homolytic cleavage of the Ir–Cl bond in gaseous IrCl by r2SCAN-D4//ωB97X-D3(BJ) (remark: not checked against measurements) -> bond dissociation energy at 0 K 3.71 eV
gas-phase dissociation Rh(EtCp)(CO) → Rh(CO) + EtCp by PBE0-D3(BJ)//ωB97X-D3(BJ) (remark: not checked against measurements; a ground state's spin is unsure) -> bond dissociation energy at 0 K 2.93 eV
dissociation of gaseous Mo(CF$_3$)Cl$_5$ into MoCl$_5$ and CF$_3$ by PBE0-D3(BJ)//ωB97X-D3(BJ) (remark: not checked against measurements) -> bond dissociation energy at 0 K 0.24 eV
gas-phase bond fission of VOCl$_3$ yielding VCl$_3$ + O by ωB97M-V//ωB97X-D3(BJ) (remark: not checked against measurements; unsure, as CCSD(T) disagrees) -> bond dissociation energy at 0 K 5.06 eV